First-principles data

DFT (PBEsol) predicts that orthorhombic ordered W₀.₅Mo₀.₅O₃ (Pmm2) (under biaxial strain of -2% in the (010) plane) has a longest Mo bond length in the first coordination shell of 1.896 Å and a strain perpendicular to the (010) plane of 0.695 %.
DFT (PBE) predicts that orthorhombic dimolybdenum carbide has a longest Mo bond length in the first coordination shell of 2.126 Å.